| Formula | Case | Functional | CH₃ adsorption energy (r2SCAN) [eV] |
|---|---|---|---|
| β-nickel(II) sulfide | (10-10) facet, slab: large | DFT-r2SCAN | 0.06 |